1. hexagonal SrGaGe (No. 186): r2SCAN shear elastic modulus 41 GPa, E 98 GPa
2. rhombohedral Mg3TeO6 (No. 148): r2SCAN+rVV10 shear elastic modulus 78 GPa, E 197 GPa
3. hexagonal LaPt2Pb (No. 194): r2SCAN shear elastic modulus 27 GPa, E 76 GPa
4. monoclinic ordered HgI0.5Br1.5 (No. 4): r2SCAN+rVV10 shear elastic modulus 6 GPa, E 14 GPa